{"formula": "MgPt2Be intermetallic", "sg": "P4/mmm", "xc": "r²SCAN", "crystal density [g/cm3]": 13.13, "energy relative to competing phases [meV/atom]": 12, "energy of cohesion [eV per atom]": 5.06, "DOS(EF) [per eV per atom]": 0.21}
{"formula": "Cs4P4SiSn", "sg": "C2", "xc": "r2SCAN+rVV10", "volume [A^3/atom]": 34}
{"formula": "Li2B2Se5", "sg": "Cmme", "case": "temperature: 300", "xc": "r²SCAN", "largest principal value of the r2SCAN BTE lattice thermal conductivity tensor at 300 K [W m⁻¹ K⁻¹]": 0.97, "κ_lat along the lowest-conductivity axis (T = 300 K, BTE, r²SCAN) [W m⁻¹ K⁻¹]": 0.71, "highest-to-lowest directional ratio of lattice thermal conductivity κl at 300 K obtained by solving the BTE with r2SCAN force constants": 1.37, "mean κ_lat at 300 K with no phonon–isotope scattering (r2SCAN phonon BTE) [W m⁻¹ K⁻¹]": 0.89, "mean relative phonon linewidth at 300 K (BTE, r2SCAN) [%]": 4.8, "relative coherence contribution to the lattice thermal conductivity at 300 K (BTE, r2SCAN) [%]": 17}
{"formula": "BrSb3Zn2", "sg": "C2/c", "xc": "a calculation of effective masses (r2SCAN on HSE06's structure, without spin-orbit coupling)", "lowest hole effective mass in any crystal direction [m₀]": 0.45, "maximum eigenvalue of the hole effective-mass tensor [m₀]": 1.50, "energy separation between the highest and second-highest valence bands at the VBM k-point [eV]": 0.14, "smallest vertical gap to the next band up among states near the conduction band edge [eV]": 0.76, "minimum VB1–VB2 splitting over states near the VBM [eV]": 0.01, "mean m* of the heavier charge carrier (r²SCAN) [m₀]": 0.76}